Computed values

crystal & space group & case & lab value & functional & remark & result \\
\hline
Ta$_{2}$BiSe$_{4}$ & R$\bar{3}$m & - & - & r²SCAN+D4 & - & magnetization M 0.00 μ_B/atom \\
Hg$_{2}$MgY & Fm$\bar{3}$m & - & - & phonons alone in PBEsol, at 300 K & - & electron λ$_{mfp}$(300 K) 13.6 nm \\
SnBiTe & P$\bar{3}$m1 & - & - & r²SCAN+rVV10 & - & average volume per atom 33.8 Å³/atom \\
AlRbH$_{4}$ & F$\bar{4}$3m & - & - & HSE & - & calculated electronic band gap 6.33 eV \\
Sn$_{2}$Mg$_{2}$Ba & P4/nmm & - & - & r²SCAN & - & energy width of the hyperbolic regime 0.83 eV; chroma √(a*² + b*²) 8; CIELAB lightness 75; colour coordinate a* -3; yellowness (b*) -7; plasma energy (minimum over polarisation directions) 0.51 eV \\
ZnBiO$_{3}$ & R3 & - & - & r²SCAN, at 0 K, by one route & - & spontaneous polarization P$_{s}$ 63.6 μC/cm² \\
LuNdO$_{2}$Br$_{2}$ & P4mm & - & - & r²SCAN+rVV10 & 4f levels left out & calculated E$_{g}$ (direct) 4.45 eV \\
PdCs$_{2}$As$_{2}$ & Cmcm & - & - & r²SCAN+rVV10 & without LO-TO splitting & highest Γ-point phonon frequency 290 cm-1 \\
BiCaLi & Pnma & temperature: 300 & - & Boltzmann equation in PET-MAD (on a structure that the potential relaxed and DFT didn't) & - & thermal-conductivity-weighted median phonon mean free path at 300 K from the BTE with a machine-learning interatomic potential 36.9 nm \\
Li$_{2}$Ge$_{2}$Br$_{3}$Cl$_{3}$ & R3 & - & - & r²SCAN & - & calculated electronic band gap 3.80 eV \\
Tl$_{2}$TeO$_{4}$ & C2/c & - & - & r²SCAN & - & formation energy from the elements -1.01 eV per atom \\
beta-AlLi & Fd$\bar{3}$m & - & formation enthalpy = -48.1 kJ/mol (298 K) & r²SCAN & - & formation energy from the elements -0.19 eV per atom \\